First-principles data

- α-cristobalite SiO2(101) with 4.9 single silanols per nm², surface O atom (bonded to 2 Si, and to Hf of the adsorbate; 1.3 Å below the adsorbate-free surface's top heavy atom) beside intact adsorbed HfCl4, coverage 0.61 per nm²: r2SCAN on r2SCAN+rVV10 geometries net Bader charge of the oxygen atom in the ground state -1.61 e, Bader charge on O in the core-hole state, including the charge of the hole -0.92 e